{"formula": "orthorhombic bismuth(III) sulfide", "sg": "Pnma, no. 62", "case": "uniaxial strain ∥ [010]: -2%", "xc": "PET-MAD-S 1.6+D3(BJ) (machine-learned potential)", "energy relative to the unstrained cell [meV/atom]": 2.240, "uniaxial stress, positive in tension [GPa]": -1.454}
{"formula": "rhombohedral Mg2SSe", "sg": "R-3m, no. 166", "case": "+2.4% biaxial strain in (11-20), no Poisson relaxation", "xc": "PET-OMat-S (machine-learned potential)", "lowest optical phonon at the zone centre (negative if imaginary) [cm⁻¹]": 107.1}
{"formula": "rhombohedral Pb2SSe", "sg": "R-3m, no. 166", "case": "biaxially strained by +2% in the (11-20) plane", "xc": "DFT (PBE)", "lowest optical phonon at the zone centre (negative if imaginary) [cm⁻¹]": -43.03}
{"formula": "FeNi3AgAl3", "sg": "P4mm", "xc": "DFT-LDA", "energy of formation [eV per atom]": -0.4}
{"formula": "In2BAs3", "sg": "P3m1", "case": "+1% uniaxial strain along [0001]", "xc": "DFT (PBE)", "density of states within about 0.2 eV of the Fermi level [states/eV per atom]": 0.068}
{"formula": "orthorhombic BC2N", "sg": "Pmm2, no. 25", "xc": "PBE+D3", "static permittivity": 7}
{"formula": "trigonal GaAlN2", "sg": "P3m1, no. 156", "case": "biaxially strained by +1% in the (0001) plane", "xc": "DFT (PBEsol)", "volume [Å³ per atom]": 11}
{"formula": "tetragonal Ba2NbZrO6", "sg": "P4/mmm, no. 123", "xc": "DFT (PBE)", "volume [Å³ per atom]": 15}
{"formula": "rhombohedral cadmium metastannate", "sg": "R32, no. 155", "case": "biaxially strained by +3% in the (0001) plane", "xc": "PBE+D3(BJ)", "energy relative to the unstrained cell [meV/atom]": 20.57, "mean in-plane stress, positive in tension [GPa]": 7.988}
{"formula": "hexagonal silicon carbide", "sg": "P63/mmc, no. 194", "xc": "PBE+D3(BJ)", "energy of formation [eV per atom]": 0.4, "experimental value": "SiC (phase not stated): formation enthalpy = -0.338 eV/atom (298 K, marked uncertain)"}
{"formula": "tetragonal RhNiAl2", "sg": "P4/mmm, no. 123", "case": "biaxially strained by -1.2% in the (001) plane", "xc": "PET-OMat-S (machine-learned potential)", "remark": "without LO-TO splitting", "top optical phonon [cm⁻¹]": 379}
{"formula": "orthorhombic Gd5Ni6Ga11", "sg": "Cmmm, no. 65", "xc": "PBE+U", "net moment [μB per atom]": 1.6}
{"formula": "rhombohedral In2NAs", "sg": "R3m, no. 160", "xc": "r2SCAN meta-GGA", "density of states within about 0.2 eV of the Fermi level [states/eV per atom]": 0.159}
{"formula": "gold monochloride", "case": "two-dimensional crystal, -0.5% equibiaxial in-plane strain", "xc": "WC", "hole mass (harmonic mean over directions) [m_e]": 0.555}
{"formula": "Er3Ni4Sn4", "sg": "I-43m", "xc": "DFT (PBE)", "lattice constant a [Å]": 7.655}
{"formula": "Li3Fe3PdO8", "sg": "R-3m", "case": "+0.8% biaxial strain in the (0001) plane", "xc": "MACE-MPA-0 (machine-learned potential)", "volume [Å³ per atom]": 11}